r2SCAN+rVV10 gives orthorhombic H2SiCO in I2_12_12_1, no. 24 a self-trapped hole (STH) binding energy of 0.32 eV and a self-trapped hole level depth of 1.35 eV.